{"formula": "2×1-reconstructed clean Si(001)", "case": "reaction GeH3CH3(g) → GeH2CH3* + H* (dissociative adsorption) at facing atoms of two dimer rows (bare Si and bare Si), 2.36 nm² cell", "xc": "transition-state theory on rev-vdW-DF2//r2SCAN+rVV10", "remark": "r2SCAN+rVV10 missed its lab check on barriers; a state with two lone dangling bonds may have a lower, spin-polarized form; the saddle may be that of another motion", "log10 of the rate of crossing the barrier in s⁻¹ (from the gas at 1 Torr, per free site, 600 °C)": 4.1, "log10 of the rate of crossing the barrier in s⁻¹ (from the gas at 1 Torr, per free site, 800 °C)": 3.6, "log10 of the rate of crossing the barrier in s⁻¹ (from the gas at 1 Torr, per free site, 1000 °C)": 3.4, "log10 of the rate constant of crossing the barrier in s⁻¹ (from the adsorbed state, 400 °C)": 11.5, "log10 of the rate constant of crossing the barrier in s⁻¹ (from the adsorbed state, 600 °C)": 11.6, "log10 of the rate constant of crossing the barrier in s⁻¹ (from the adsorbed state, 800 °C)": 11.7}
{"formula": "α-cristobalite SiO2(101) with 4.9 single silanols per nm²", "case": "reaction Zn-O-H* + InMe3 → Zn-O-InMe2* + CH4 (next cycle's ligand exchange; following O-H* + ZnMe2 → O-ZnMe* + CH4 and then O-ZnMe* + H2O → O-Zn(OH)* + CH4; the grafted Zn is bonded to one O and one OH of the surface), 1.63 nm² cell", "xc": "transition-state theory on HSE06-D3(BJ)//r2SCAN+rVV10", "remark": "r2SCAN+rVV10 missed its lab check on barriers; a lower path may exist", "log10 of the rate of crossing the barrier in s⁻¹ (from the gas at 1 Torr, per free site, 200 °C)": 2.3, "log10 of the rate of crossing the barrier in s⁻¹ (from the gas at 1 Torr, per free site, 300 °C)": 2.1, "log10 of the rate of crossing the barrier in s⁻¹ (from the gas at 1 Torr, per free site, 400 °C)": 1.9, "log10 of the rate constant of crossing the barrier in s⁻¹ (from the adsorbed state, 100 °C)": 1.0, "log10 of the rate constant of crossing the barrier in s⁻¹ (from the adsorbed state, 200 °C)": 3.5, "log10 of the rate constant of crossing the barrier in s⁻¹ (from the adsorbed state, 300 °C)": 5.1}